According to r2SCAN+rVV10, the band of the antisymmetric C-H stretch of CH3 bonded to Si (6 modes per cell) at the reacting site before the step O-SiMe3* + SiCl4 → O-SiCl3* + SiMe3Cl (earlier: SiMe3(NMe2) binds at O-H and loses NMe2 as HNMe2) on α-cristobalite SiO2(101) with 4.9 single silanols per nm² (1.6 nm² cell) (remark: such values missed their lab check in r2SCAN+rVV10) has a position of the band's lowest-lying mode in the harmonic approximation of 3089 cm-1, a harmonic vibrational frequency of the band's highest mode of 3098 cm-1, a ν̃_harm (E ⊥ surface) of 3097 cm-1 and a harmonic frequency for in-plane polarization of 3091 cm-1.
According to PBEsol ΔSCF on r2SCAN+rVV10 geometries, an N atom (in Cl3H5HfN3Ti; bonded to H, Ti and Hf) of the adsorbed product of the step Hf-N-H* + TiCl4 → Hf-N-TiCl3* + HCl (earlier: HfCl4 binds at N-H and loses Cl as HCl, then NH3 replaces the grafted group's Cl with NH2, releasing HCl (three times)) on β-Si3N4(0001) (6.0 NH2/nm², 6.0 NH/nm²) (coverage 0.67 per nm²) (remark: not checked against measurements; the product may have lower forms) has a N 1s binding energy shift relative to N bonded to 3 H in gas-phase NH3 of -5.33 eV.
At the r2SCAN+rVV10 level, the reaction Hf-O + H2 → Hf-H + H-O of one molecule with one Hf-O bond in amorphous Hf2Si2O5N2 (at one 2.21 Å bond picked for a low transition state, with the attacked Hf bonded to 6 O, and the leaving O to 3 Hf at angles of 99° and 137° to the bond) (remark: not checked against measurements; a learned potential made the glass; the search is unsure in glasses with a metal) shows a relative energy ΔE of the reactant complex (free gas + empty glass = 0) of -0.23 eV.
At the LAK on r2SCAN geometries level, an In atom (bonded to 5 O; 3.01 Å from the defect) at interstitial H (charge +1; as a hydroxyl; nearest metals Zn at 2.5 Å, In at 2.6 Å, In at 2.6 Å, In at 3.0 Å and Zn at 3.2 Å) in In-Zn-O in the amorphous phase (In:Zn at. ratio 5:1) (remark: such values missed their lab check, which had only other elements; a learned potential made the glass) shows a quadrupole coupling constant C_Q of ¹¹⁵In of -79 MHz.
According to HSE06 hybrid DFT, In_Si defect near the interface between amorphous SiO2 and the amorphous InGaZnO4 beneath it (0.9 Å into the amorphous SiO2 from interface 2, at a site bonded to 4 O) (remark: one site in one model; includes a wider rearrangement of the stack; this method missed its lab check; includes rebonding) has a charge transition level above the a-InGaZnO4 VBM for 0 → -1, at the fixed geometry of the initial charge state of 3.09 eV, a relaxation energy after the vertical transition from charge 0 to -1 of 2.29 eV and a configuration coordinate displacement ΔQ for the 0/-1 transition of 22.7 amu^½ Å.
According to ωB97M-V/SMD//B3LYP-D4, HF-mediated Si–O bond scission in the SiO2 model cluster SiF3-OSiH3 in water (6 further explicit waters, etchant at 1 mol/L, associative path) (remark: this method missed its lab check) has an electronic energy of the fourth transition state relative to the separated reactants (Si-O breaks and H transfer) of -59.5 kJ/mol and an electronic energy of the product complex relative to the isolated reactants of -70.4 kJ mol⁻¹.
At the DD-r2SCAN level, the point defect La_Ca in fluorite CaF2 (net spin 1 μB at charge 0 and 0 μB at charge -1, in a metastable form at charge -1) (remark: a lower electronic state was found; such values missed their lab check) shows a spectral width of the emission at T = 0 K (h⁺ capture, initial q = -1) of 0.62 eV.
At the LAK on r2SCAN geometries level, an O atom (bonded to 4 Zn; 3.28 Å from the defect) at an O vacancy holding one H (charge -1; as H on metal; the missing O was bonded to 5 Zn; nearest metals Zn at 1.8 Å, Zn at 1.9 Å, Zn at 2.1 Å, Zn at 2.2 Å and Zn at 2.3 Å) in amorphous In-Zn oxide (In:Zn = 1:2) (remark: such values missed their lab check; a learned potential made the glass; it may ionize in a larger cell; metals trap two of the electrons, and in HSE06 such forms are almost never as stable as charge +1) shows a ¹⁷O C_Q of 2.65 MHz.
At the HSE06 hybrid DFT level, Si on Hf's site near the interface of monoclinic HfO2(001) on amorphous SiO2 (0.4 Å into the monoclinic HfO2 from interface 2, at a site bonded to 7 O) (remark: one site in one model; a metastable level; includes a wider rearrangement of the stack; not converged with the cell's size; this method missed its lab check) shows an Et − EV (-1/-2, m-HfO2) of 5.12 eV, a (-1/-2) charge transition level below the CBM of monoclinic HfO2 of 0.56 eV, a (-1/-2) charge transition level above the VBM of amorphous SiO2 of 5.73 eV and an energy from the -1/-2 transition level up to the amorphous SiO2 CBM of 1.74 eV.
According to RPBE//r2SCAN+rVV10, the removal of one surface atom as RhO2(g) on O adsorbed on clean Rh(111), coverage 16.1 nm⁻² (0.75 nm² cell) (remark: not checked against measurements; an upper bound; its electronic state is in doubt; r2SCAN+rVV10's magnetism here may be an artefact) has a ΔE_rem (minimum over sites found, any ligands supplied by the surface) of 1.44 eV.
At the r2SCAN molecular dynamics level, the recoil ejection of AlCl2 from the surface of clean Al(110) + 8.9 Cl/nm² (kick along the outward normal to the group AlCl2 as a whole, which has 2 Al-Cl bonds to the surface and whose Al lies 1.66 Å below the highest atom, 0.90 nm² cell at 0 K, one trajectory after a recoil of 3.123 eV, the departing fragment being the kicked atoms with any ligands that hung on them, less any that have broken away) (remark: may be off, as the trajectory didn't conserve energy well) shows a force pulling the departing fragment back at t = 22.67 fs of 1.71 eV/Å, a force pulling the departing fragment back at t = 45.73 fs of 2.27 eV/Å, a force pulling the departing fragment back at t = 80.79 fs of 1.26 eV/Å, a force pulling the departing fragment back at t = 131.44 fs of -0.46 eV/Å, a force pulling the departing fragment back at t = 174.29 fs of -0.57 eV/Å and a force pulling the departing fragment back at t = 213.25 fs of 0.31 eV/Å.
At the PBEsol ΔSCF on r2SCAN geometries level, the Ga_As-Se_As associate in ZB GaAs (charge -1, atom: Ga with 4 Ga at 2.35 to 2.37 Å, part of the defect) (remark: such values missed their lab check, which had only other elements; one k-point can split like atoms by about 0.3 eV) shows a Ga 2p core-level shift relative to the perfect crystal of -1.73 eV.
According to HISS, oxygen-vacancy–nitrogen complex near the interface of an amorphous Al2O3 film on amorphous InGaZnO4 (0.7 Å into the amorphous InGaZnO4 from interface 2) (remark: one site in one model; a lower structure may be missing; the passivant doesn't stay bonded at the defect; includes a wider rearrangement of the stack; an unsure charge correction; its depth differs with its charge; not checked against measurements) has a passivation reaction energy referenced to N2 molecules, with the Fermi level at mid-gap of amorphous InGaZnO4 (negative = exothermic) of 1.24 eV and an energy of reaction for passivation from NH3 with 3/2 H2 given off, Fermi energy at midgap of amorphous InGaZnO4 (negative = exothermic) of 2.47 eV.
At the r2SCAN+rVV10//rev-vdW-DF2 level, the reaction N2H4* → NH2NH* + H* on Ir(211) precovered with 9.1 NH per nm² (1.09 nm² cell) (remark: the same calculation in rev-vdW-DF2 missed its lab check on clean surfaces' barriers; the layer rearranges into a higher form than its reference, and a lower one may exist; any barrier to entering the layer is left out) shows a saddle-point energy with respect to the gaseous reactant of -0.02 eV.
At the r2SCAN on HSE06 geometries level, the Mg_Zr-N_O associate in monoclinic ZrO2 [P21/c, No. 14] (charge 0, spin 1/2, on the O site with 3 Zr at a mean 2.09 Å, about C1 symmetry, nucleus: Zr with 6 O at 2.11 to 2.22 Å and 1 N at 2.24 Å, 2.24 Å from the atom with the most spin) shows a ⁹¹Zr nuclear quadrupole coupling constant (NQCC) of -22.4 MHz and an atomic spin population (Voronoi partitioning) of -0.009 electrons.
At the HSE06 on r2SCAN geometries level, an O atom (bonded to 1 Ga and 3 Zn; to 1 Ga and 2 Zn without the defect; 2.70 Å from the defect) at an O vacancy holding two H (charge 0; as two H on metals; the missing O was bonded to 2 Ga and 1 Zn; nearest metals Zn at 1.7 Å, Ga at 2.3 Å, Ga at 2.3 Å, Zn at 3.4 Å and Ga at 3.4 Å) in Ga-Zn-O in the amorphous phase (Ga:Zn at. ratio 1:2) (remark: such values missed their lab check; a learned potential made the glass) shows a ¹⁷O C_Q of 2.11 MHz.